When Ga4NPAs2 (Pmm2) is calculated with GFN1-xTB (tight binding) (remark: doubtful: it relaxed to a cell whose proportions differ from the given one's by over 8%), the mean atomic volume is 26 Å3/atom. We ran PBE on mercury(II) sulfate (Pmn2_1) and found that its CBM effective mass is 0.37 m0. When AgIn4AuSn4 (C2) (biaxially strained by +2.4% in the (010) plane, cell otherwise fixed) is calculated with PBEsol, the mean nearest-neighbour distance is 2.875 Å, the shortest Ag–neighbor distance in the first coordination shell is 2.879 Å and the maximum first-shell Ag–neighbour separation r_max is 2.915 Å. When Sn2CSi (R3m) is calculated with PBE, the mean atomic volume is 22 Å3/atom.